Compound  Symmetry  Functional  Calculated direct band gap [eV]
NH3OF4  R3  rev-vdW-DF2  3.29
UCr2O6  P-31m  r2SCAN+U  1.46
Na2ZnTe2  Ibam  HSE06 hybrid DFT  2.86
Zn3PICl2  Pm  HSE06 hybrid DFT  2.85